DFT results

## Mn2NiPtSi2 (Pmc21)
DFT-r2SCAN results
maximum local magnetic moment: 3.50 μB
magnetization: 0.94 T
absolute DOS spin polarization at E<sub>F</sub>: 45 %
energy change from FM to the most stable non-FM ordering: 37 meV per magnetic atom

## Co<sub>2</sub>NiIr<sub>3</sub> (P-62m)
DFT-r2SCAN results
mean atomic volume: 12.9 Å^3/atom